DFT results

Calculations on Zr adatom on free-standing 1T-phase PtSe2 monolayer with a single Pt monovacancy with r²SCAN+rVV10 (remark: this method missed its lab check; may not be converged; the atom pulls one of the sheet's from its place; a much deeper state that heals the lattice may be missing) yield a binding energy (at its deepest site, against the free atom, positive if bound) of 12.31 eV, an energy relative to bulk Zr (at its deepest site) of -6.35 eV and an energy relative to an adatom on the pristine sheet (at its deepest site) of -8.71 eV.
With PBEsol with spin–orbit coupling + Landauer transport, we obtain for Ag at the Σ3 (112)[1-10] twin (coherent, symmetric tilt) in bcc W (occupying W lattice sites, 2.71 solutes per nm²) (remark: the same calculation in r2SCAN missed its lab check on pure metals' clean boundaries; may not be converged) a specific resistance added to the clean boundary's of 0.31 fΩ m², a specific resistance of 1.50 fΩ m², a mean electron reflection probability of 54.0 % and a Landauer conductance per area of 0.3599 ×10¹⁵ S/m².
With r2SCAN meta-GGA, we obtain for Ru at the Σ11 (332)[1-10] symmetric tilt grain boundary in fcc Cu (occupying Cu lattice sites, 3.34 solutes per nm²) a shortest Ru-Ru distance of 2.53 Å, a shortest Ru-Cu distance of 2.58 Å, a Bader charge of the Ru solute of -0.13 e and an expansion normal to the boundary, relative to the clean one of 0.03 Å.
With RPBE//r²SCAN+rVV10, we obtain for the reaction O-AlMe(OiPr)* + H2O → O-Al(OH)(OiPr)* + CH4 (co-reactant's ligand exchange; following O-H* + AlMe2(OiPr) → O-AlMe(OiPr)* + CH4; the grafted Al is bonded to two O and one OH of the surface) on hydroxylated m-ZrO2(001) with 7.5 bridging OH per nm² (in-plane supercell area of 1.07 nm²) (remark: not checked against measurements) an adsorption energy before reaction (negative if bound) of -0.26 eV, a reaction energy (from the separated reactants to the separated products) of -0.71 eV, a reaction energy (from the separated reactants to the separated products, at the best site found) of -1.54 eV, a reaction energy (from the separated reactants to the adsorbed products, before desorption) of -0.66 eV and a desorption energy of the gaseous product of -0.05 eV.
With RPBE on r²SCAN geometries, we obtain for W on Al's site in Mo3Al (space group Pm-3n) (remark: not checked against measurements) a solution energy (against bulk W and bulk Al) of 1.65 eV.
With RPBE//rev-vdW-DF2, we obtain for Si3H8(ad) → SiH3SiH2SiH2(ad) + H(ad) on Co/Si-terminated CoSi(100) precovered with CO at 3.4 × 10¹⁴ cm⁻² (in-plane cell area 1.17 nm²) (remark: not checked against measurements; it may split as it lands; an adsorbate has partly split) a reaction energy (each species adsorbed separately) of -0.58 eV.
With r2SCAN meta-GGA, we obtain for an O atom (bonded to 1 In, 1 Ga and 2 Zn; 3.37 Å from the defect) at an O vacancy (charge +2; the missing O was bonded to 2 Ga and 1 Zn; nearest metals Ga at 1.9 Å, Zn at 2.1 Å, Ga at 2.6 Å, Ga at 3.4 Å and Ga at 3.4 Å) in amorphous indium gallium zinc oxide with an atomic ratio of In:Ga:Zn = 1:4:1 (remark: such values missed their lab check; a learned potential made the glass; includes a lasting rearrangement of the glass) a quadrupole coupling C_Q of ¹⁷O of 5.34 MHz and a field-gradient asymmetry η of 0.43.
With rev-vdW-DF2//r²SCAN+rVV10, we obtain for the etch step XeF2(g) → F (on 1 Zn) + XeF (on 1 S) (XeF2 breaking its Xe-F bond) on bare ZnS(110) (zinc-blende phase) (surface area of 1.22 nm² per cell) (remark: not checked against measurements) an activation barrier (from the adsorbed state) of 0.36 eV, a transition-state energy (relative to the separated reactants) of -0.16 eV and a reverse barrier of 0.34 eV.
Calculations on CH4(ads) on CH3-precovered Mo(321) with a CH3 areal density of 7.2 × 10^14 cm⁻² (in-plane cell area 1.11 nm²) with r²SCAN+rVV10//rev-vdW-DF2 (remark: the same calculation in rev-vdW-DF2 missed its lab check on clean surfaces; the search may have missed a lower arrangement of the layer) yield an adsorption energy (negative if bound) of -0.22 eV and a change in adsorption energy from the clean surface (positive if weaker) of 0.12 eV.
With rev-vdW-DF2, we obtain for a layer of atomic O on the Pt(111) surface (10.6 O atoms/nm²) (remark: this method missed its lab check on pure metals; the layer reconstructs the surface, and other reconstructions may be lower) a mean adsorption energy per O atom (O taken from gaseous H2O minus H2, negative if exothermic) of 1.51 eV.
With HSE06 on r²SCAN geometries, we obtain for an O atom (bonded to 1 In, 1 Ga and 2 Zn; 3.38 Å from the defect) at interstitial H (charge +1; as a hydroxyl; nearest metals In at 2.4 Å, Zn at 2.4 Å, Zn at 2.5 Å, Zn at 2.6 Å and Zn at 2.7 Å) in amorphous indium gallium zinc oxide with an atomic ratio of In:Ga:Zn = 2:1:3 (remark: such values missed their lab check; a learned potential made the glass) a quadrupole coupling C_Q of ¹⁷O of -2.35 MHz.
With r²SCAN+rVV10, we obtain for the removal of one surface atom as SiCl4(g) on Cl-adsorbed Si(111) (θ = 7.8 Cl/nm², clean starting surface: 2×2 with adatoms and rest atoms) (surface area of 1.53 nm² per cell) (remark: not checked against measurements; a rebuilt layer, which a real surface needn't reach; an upper bound) a removal energy (at the easiest site found, with any ligands taken from the surface) of 3.66 eV.
With PBEsol on HSE06 geometries, we obtain for a vacancy–Y defect pair (V_O–Y_La) in hexagonal lanthanum oxide (charge +1, spin 1/2, on the O site with 6 La at a mean 2.73 Å, about Cs symmetry, nucleus: La with 6 O at 2.30 to 2.72 Å, with the most spin, mean of 2 alike) a net spin on the atom (in its Voronoi cell) of 0.125 electrons.
With transition-state theory on HSE06-D3(BJ)//r²SCAN+rVV10, we obtain for the reaction N-H* + Si(NCO)4 → N-Si(NCO)3* + HNCO (first ligand exchange) on β-Si3N4(0001) with 6.0 NH2 and 6.0 NH per nm² (1.50 nm² cell) (remark: r2SCAN+rVV10 missed its lab check on barriers) a log10 of the rate of crossing the barrier in s⁻¹ (from the gas at 1 Torr, per free site, 100 °C) of 3.1, a log10 of the rate of crossing the barrier in s⁻¹ (from the gas at 1 Torr, per free site, 200 °C) of 1.7, a log10 of the rate of crossing the barrier in s⁻¹ (from the gas at 1 Torr, per free site, 300 °C) of 0.9, a log10 of the rate of crossing the barrier in s⁻¹ (from the gas at 1 Torr, per free site, 400 °C) of 0.3, a log10 of the rate constant of crossing the barrier in s⁻¹ (from the adsorbed state, 100 °C) of 8.9 and a log10 of the rate constant of crossing the barrier in s⁻¹ (from the adsorbed state, 200 °C) of 9.7.
Calculations on a C atom (bonded to 2 C and N) of intact adsorbed aniline on bare Si0.5Ge0.5(100), with buckled dimers (p(2×2)) (coverage 0.82 per nm²) with r²SCAN on r²SCAN+rVV10 geometries (remark: one random arrangement of the alloy; less sure, as electrons probably drifted into a level that the hole pulls down) yield a Bader charge of C (with the core hole, counting its charge) of -0.90 e and an adsorbate's gain of Bader electrons with the core hole (which overstates the charge transfer) of 0.21.
Calculations on a Ga atom (bonded to 4 O at 1.81 to 1.88 Å) (the 2nd highest in coupling of 3 such) in amorphous indium gallium zinc oxide with an atomic ratio of In:Ga:Zn = 1:3:2 (no defects, quench #6) with HSE06 on r²SCAN geometries (remark: such values missed their lab check; a learned potential made the glass) yield a quadrupole coupling C_Q of ⁷¹Ga of 15.9 MHz.
Calculations on OH⁻(aq) with N(CH3)4⁺(aq) cleaving the Si-Si bond of SiHF-Si on an edge of a ten-atom silicon cluster capped with H modelling a (100) surface (3 extra explicit H2O, [preassociated etchant] = 1 M, associative mechanism) with r²SCAN-D4/SMD//B3LYP-D4 (remark: this method missed its lab check; no saddle was found, so a constrained structure stands in for it) yield a Gibbs energy of the first transition state relative to the separated reactants (Si-O forms and H transfer, 25 °C) of 28.2 kJ/mol and a Gibbs energy of the second transition state relative to the separated reactants (Si-Si breaks, 25 °C) of -12.8 kJ/mol.
With ωB97X-D3(BJ), we obtain for the formation of Al(CH2)(CH3)2 and NH3 from Al(CH3)3 and NH2 via gas-phase abstraction a C-H distance (reacting bond in the first reactant) of 1.10 Å, a C-H Mayer bond order (reacting bond in the first reactant) of 0.94, a Hirshfeld charge on the Al in the first reactant of 0.59 e and a Hirshfeld charge on the C at the reaction site in the first reactant of -0.32 e.
Calculations on an O atom (of a hydroxyl; neighbours In at 2.16 Å (which has 5 O), In at 2.29 Å (6 O), In at 2.46 Å (6 O); H at 0.972 Å; 0.97 Å from the defect) at interstitial H (charge +1; as a hydroxyl; nearest metals In at 2.7 Å, In at 2.7 Å, In at 2.7 Å, In at 3.2 Å and In at 3.2 Å) in amorphous indium gallium zinc oxide with an atomic ratio of In:Ga:Zn = 10:1:1 with r2SCAN meta-GGA (remark: not checked against measurements; a learned potential made the glass; the structure isn't a minimum in HSE06; without the cell's charged background, about 0.2 eV higher per unit of positive charge; with the core hole its sign may differ) yield an initial-state O 1s binding-energy shift (relative to its element's mean in the defect-free film) of 0.80 eV and an initial-state O 1s binding-energy shift (relative to the same atom without the defect) of 1.72 eV.
With RPBE//r²SCAN+rVV10, we obtain for the reaction Al-O-H* + Sn(NMe2)4 → Al-O-Sn(NMe2)3* + HNMe2 (next cycle's ligand exchange; following O-H* + AlMe3 → O-AlMe2* + CH4 and then O-AlMe2* + H2O → O-AlMe(OH)* + CH4 and then O-AlMe(OH)* + H2O → O-Al(OH)2* + CH4; the grafted Al is bonded to one O and one OH of the surface) on α-cristobalite SiO2(101) with a single-silanol surface concentration of 4.9 × 10¹⁴ cm⁻² (in-plane supercell area of 1.63 nm²) (remark: not checked against measurements; includes a rearrangement of the surface; the starting surface has a lower form) an adsorption energy before reaction (negative if bound) of -0.05 eV.
Calculations on a N–C defect pair (N_Ge–C_Ge) in germanium-I (total spin moment of 1 μB in the -2 charge state and 0 μB in the -3 charge state) with r2SCAN meta-GGA (remark: it has rearranged away from the named sites; one charge is never the lowest (negative U); depends on the cell's size; one charge would lose its carrier to a band; such barriers missed their lab check, and real ones can be far lower) yield a classical capture barrier from the configuration-coordinate curves (electron capture at charge -2) of 0.03 eV and a Marcus capture barrier (electron capture at charge -2) of 0.03 eV.
With rev-vdW-DF2, we obtain for an adjacent Nb-on-W and P-on-Se substitution pair in suspended monolayer 2H-WSe2 (remark: depends on the cell's size; not checked against measurements) a binding energy (positive if they attract) (between neutral defects) of -0.05 eV.
Calculations on one Ar atom on free-standing monolayer 1H-MoS2 with a vacancy of one Mo and three of its S neighbours (cut from the upper face) with transition-state theory on RPBE-D3(0) on r²SCAN+rVV10 geometries (remark: not checked against measurements; the defect has reconstructed, with an atom moved to another site; rough, by a factor of ten or more; no tunnelling) yield a log10 of the rate of crossing the barrier through the sheet in s⁻¹ (per opening, from the gas at 1 bar, 25 °C) of -67.4 and a log10 of the rate of crossing the barrier through the sheet in s⁻¹ (per opening, from the gas at 1 bar, 400 °C) of -26.4.
With rev-vdW-DF2//r²SCAN+rVV10, we obtain for HNMe2 adsorbed on bare rutile GeO2(110) (undissociated, 0.93 molecules/nm²) (remark: depends on the slab's thickness) an adsorption energy (negative if bound) of -2.12 eV.